Computed values

## Ti2RuIrO8 [Cmm2], -1% uniaxial strain along [010]
LDA results
total magnetic moment per atom: 0.00 Bohr magnetons per atom

## Fe5Co2Pt2Ni [P4/mmm]
WC results
total magnetic moment per atom: 1.80 Bohr magnetons per atom